Calculated properties

[DFT-r2SCAN] BP3N6 [P63/m, no. 176]: crystal density = 2.87 g/cm³, formation energy with respect to competing phases = 377 meV atom⁻¹, cohesive energy of the solid = 4.74 eV atom⁻¹
[DFT-PBEsol] Lu4ReTe2 [I4/mcm, no. 140]: minimum plasma energy ħω_p over all directions = 0.96 eV, max. eigenvalue of the ω_p tensor = 3.77 eV, root mean square Fermi velocity = 3.62 10⁵ m/s, resistivity × mean free path (ρλ) = 34.7 10⁻¹⁶ Ω m², resistivity × electron MFP, best axis = 13.3 10⁻¹⁶ Ω m², resistivity–mean free path product along the least favorable axis = 177.0 10⁻¹⁶ Ω m²